First-principles data

| compound | symmetry | functional | valence band complexity factor N<sub>v</sub>*K* from HSE06 | minimum effective mass of holes over all directions at the HSE06 level [m0] | largest eigenvalue of the HSE06 hole effective mass tensor [m0] | HSE06 minimum direct VB1–VB2 splitting near the VBM [eV] | assured p-type complexity factor at the HSE06 level | assured hole density-of-states effective mass (HSE06) [m0] |
|---|---|---|---|---|---|---|---|---|
| hexagonal MgSi<sub>2</sub>C<sub>2</sub> | #187 | HSE06 | 19.3 | 0.15 | 2.10 | 1.95 | 19.3 | 2.80 |
| trigonal RhSCl | #164 | HSE06 | 1.1 | 1.10 | 5.40 | 1.74 | 1.1 | 1.57 |
| hexagonal MoSiN<sub>4</sub> | #187 | HSE06 | 1.0 | 0.49 | 0.60 | 1.51 | 0.9 | 0.50 |
| monoclinic Sn<sub>2</sub>CdI<sub>6</sub> | #12 | HSE06 | 2.7 | 0.64 | 2.53 | 0.33 | 2.7 | 2.33 |